## fourth transition state in the aqueous cleavage of the Si-O bond of SiF3-OGa(OH)2(H2O) (a cluster model of a silicate of Ga) by F⁻, 3 further explicit waters, etchant at 1 mol/L, associative path; at this point: H transfer
ωB97M-V/SMD//B3LYP-D4 results
Si-O Wiberg bond order (bond to the leaving group): 0.43
intrinsic atomic orbital charge on the central Si: 1.98 e
intrinsic atomic orbital charge on the leaving O: -0.82 e

## fourth transition state in the aqueous cleavage of the Si-O bond of SiF3-OB(OH)2 (a cluster model of borosilicate glass) by acid hydrolysis with H3O⁺, 3 further explicit waters, etchant at 1 mol/L, associative path; at this point: Si-O breaks
ωB97M-V/SMD//B3LYP-D4 results
Si-O Wiberg bond order (bond to the leaving group): 0.15
intrinsic atomic orbital charge on the central Si: 2.11 e
intrinsic atomic orbital charge on the leaving O: -0.72 e

## intermediate in the aqueous cleavage of the Si-O bond of Si(CH2CH2CF3)(OH)2-OSiH3 (a cluster model of a low-k film or a silane's monolayer) by acid hydrolysis with H3O⁺, 3 further explicit waters, etchant at 1 mol/L, associative path; at this point: adduct
ωB97M-V/SMD//B3LYP-D4 results
Si-O Wiberg bond order (bond to the leaving group): 0.35
intrinsic atomic orbital charge on the central Si: 1.79 e
intrinsic atomic orbital charge on the leaving O: -0.84 e

## second transition state in the aqueous cleavage of the Si-O bond of Si(OH)3-OSi(NH2)3 (a cluster model of silicon oxynitride) by OH⁻, 3 further explicit waters, etchant at 1 mol/L, associative path; at this point: Si-O breaks
ωB97M-V/SMD//B3LYP-D4 results
Si-O Wiberg bond order (bond to the leaving group): 0.25
intrinsic atomic orbital charge on the central Si: 1.88 e
intrinsic atomic orbital charge on the leaving O: -1.05 e

## the first transition state in the aqueous cleavage of the Si-O bond of SiH(GeH3)2-OH (a cluster model of SiGe) by water (helped by H3PO4), 3 further explicit waters, etchant at 1 mol/L, associative path; at this point: Si-O forms and 2 H transfers
ωB97M-V/SMD//B3LYP-D4 results
Si-O Wiberg bond order (bond to the leaving group): 0.49
intrinsic atomic orbital charge on the central Si: 0.69 e
intrinsic atomic orbital charge on the leaving O: -0.75 e
Si-O Wiberg bond order (forming bond): 0.23

## second intermediate in the cleavage of the Si–O bond of the SiO₂ cluster model Si(OSiH₃)₃-OSiH₃ by H₂F₃⁻ in aqueous solution, 3 further explicit waters, etchant at 1 mol/L, associative path; at this point: adduct
ωB97M-V/SMD//B3LYP-D4 results
Si-O Wiberg bond order (bond to the leaving group): 0.41
intrinsic atomic orbital charge on the central Si: 1.90 e
intrinsic atomic orbital charge on the leaving O: -0.86 e
Si-F Wiberg bond order (new bond): 0.49

## third transition state in the aqueous cleavage of the Si-O bond of SiF3-OZr(OH)3 (a cluster model of a silicate of Zr) by acid hydrolysis with H3O⁺, 3 further explicit waters, etchant at 1 mol/L, associative path; at this point: Si-O breaks
ωB97M-V/SMD//B3LYP-D4 results
Si-O Wiberg bond order (bond to the leaving group): 0.15
intrinsic atomic orbital charge on the central Si: 2.08 e
intrinsic atomic orbital charge on the leaving O: -0.81 e

## second transition state in the aqueous cleavage of the Si-O bond of Si(OH)F2-OH by HF2⁻ with NH4⁺, 3 further explicit waters, etchant at 1 mol/L, its parts already together, associative path; at this point: H transfer
ωB97M-V/SMD//B3LYP-D4 results
Si-O Wiberg bond order (bond to the leaving group): 0.60
intrinsic atomic orbital charge on the central Si: 2.02 e
intrinsic atomic orbital charge on the leaving O: -0.78 e

## intermediate formed during Si–O scission of Si(OSiH₃)(OH)F-OSiH₃ (SiO₂ model cluster) by H₂PO₄⁻ in water, 3 further explicit waters, etchant at 1 mol/L, associative path; at this point: adduct
ωB97M-V/SMD//B3LYP-D4 results
Si-O Wiberg bond order (bond to the leaving group): 0.68
intrinsic atomic orbital charge on the central Si: 1.91 e
intrinsic atomic orbital charge on the leaving O: -1.02 e

## Si(CH₃)(OH)₂-OSiH₃ cluster (model of a low-k organosilicate) at the intermediate of aqueous Si-O bond cleavage by the HF₂⁻ anion, no further explicit waters, etchant at 1 mol/L, associative path; at this point: adduct
ωB97M-V/SMD//B3LYP-D4 results
Si-O Wiberg bond order (bond to the leaving group): 0.66
intrinsic atomic orbital charge on the central Si: 1.82 e
intrinsic atomic orbital charge on the leaving O: -1.03 e
Si-F Wiberg bond order (new bond): 0.44

## third intermediate in the aqueous cleavage of the Si-O bond of SiF3-OAl(OH)2(H2O) (a cluster model of a silicate of Al) by F⁻, 3 further explicit waters, etchant at 1 mol/L, associative path; at this point: adduct
ωB97M-V/SMD//B3LYP-D4 results
Si-O Wiberg bond order (bond to the leaving group): 0.42
intrinsic atomic orbital charge on the central Si: 2.00 e
intrinsic atomic orbital charge on the leaving O: -0.85 e

## third transition state in the aqueous cleavage of the Si-O bond of Si(OH)3-OH by H3PO4, 2 further explicit waters, etchant at 1 mol/L, associative path; at this point: Si-O breaks
ωB97M-V/SMD//B3LYP-D4 results
Si-O Wiberg bond order (bond to the leaving group): 0.23
intrinsic atomic orbital charge on the central Si: 1.91 e
intrinsic atomic orbital charge on the leaving O: -0.73 e